[rev-vdW-DF2] interfacial P in a coherent heterostructure of Cu(111) and two h-BN layers, 1 solute per 0.66 nm², 1:1 surface unit cell match, twist angle 0°, BN strain 0.7% and 0.7% (remark: the same calculation in r2SCAN missed its lab check; an idealized interface, with no sites tried inside the BN; includes a transfer of charge that parted faces wouldn't have): Rice-Wang ΔW_sep per solute, solute retained on the cleaved BN surface (< 0 embrittling) = 4.27 eV
[transition-state theory on RPBE with PBEsol's prefactor] a single Ti adatom at an A step (with a square microfacet) of Hf(0001) (remark: the same calculation in r2SCAN+rVV10 missed its lab check on barriers; the slab's magnetism may be an artefact; only a scale, as the barrier is under 3 kT): Γ_hop per path on the terrace at 250 °C = 2e+11 s⁻¹, Γ_hop per path on the terrace at 400 °C = 3.2e+11 s⁻¹
[DD-PBE0 on HSE06 geometries] diamond (carbon), Al–Mg defect pair (Al_C–Mg_C), charge 0, spin 1/2, about Cs symmetry, nucleus: Mg with 9 C at 1.82 to 2.09 Å and 1 Al at 2.16 Å, part of the defect, 3.59 Å from the atom with the most spin (remark: the isotropic part lacks core polarization): isotropic HFCC of magnesium-25 = 1.39 MHz, anisotropic ²⁵Mg hyperfine coupling constant b (A∥ = a + 2b) = -0.76 MHz
[ωB97M-V/SMD//B3LYP-D4] aqueous oxidation of the Si-H bond of Si(OSiH3)(SiH3)2-H (a cluster model of silicon's native oxide) by H2O2 with F⁻, 3 extra explicit H2O, preassociated etchant at 1 mol/L, multistep oxidation (remark: this method missed its lab check): gas-phase ΔE_el part of the activation Gibbs energy at 25 °C = -16.4 kJ mol⁻¹, ΔΔG‡_solv (continuum model, 25 °C) = 66.2 kJ mol⁻¹, ZPE correction to the activation free energy at 25 °C = -5.3 kJ mol⁻¹, thermal contribution to the activation enthalpy (excluding zero-point energy) at 25 °C = 0.6 kJ mol⁻¹, −TΔS‡ at 25 °C = 53.7 kJ mol⁻¹
[RPBE on r2SCAN geometries] tantalum hemicarbide (Ta₂C) (space group P3̄m1), Os diffusing interstitially (remark: not checked against measurements; a lower, disordered structure isn't counted): migration energy in the (001) plane = 2.56 eV, barrier to long-range 3D migration = 2.86 eV, formation energy of the highest transition state for Os migration, referenced to bulk Os = 9.41 eV
[HSE06 hybrid DFT] 2H-tungsten diselenide, N–vacancy defect pair (N_Se–V_Se), 2H polytype, at the measured lattice, charge +1, C3v symmetry, local vibrational mode: the 2nd highest of 2: vibrational frequency in the harmonic approximation = 431 cm⁻¹
[PW6B95-D3(BJ)//ωB97X-D3(BJ)] product complex of the gas-phase ligand exchange Rh(EtCp)(cod) + AlH3 → RhH(cod) + AlH2(EtCp), singlet; cod: 1,5-cyclooctadiene (remark: not checked against measurements): 298 K enthalpy referenced to the isolated reactants = -97.3 kJ mol⁻¹
[r2SCAN meta-GGA] beryllium oxide (BeO) (space group P6₃mc), hexagonal wurtzite, tensile loading parallel to [21̄1̄0], cell otherwise free to deform: d(Be–O) of the most stretched bond at tensile strain ε = 0% = 1.645 angstrom, d(Be–O) of the most stretched bond at tensile strain ε = 1% = 1.652 angstrom, d(Be–O) of the most stretched bond at tensile strain ε = 2.5% = 1.663 angstrom, d(Be–O) of the most stretched bond at tensile strain ε = 5% = 1.682 angstrom, d(Be–O) of the most stretched bond at tensile strain ε = 7.5% = 1.703 angstrom, d(Be–O) of the most stretched bond at tensile strain ε = 10% = 1.725 angstrom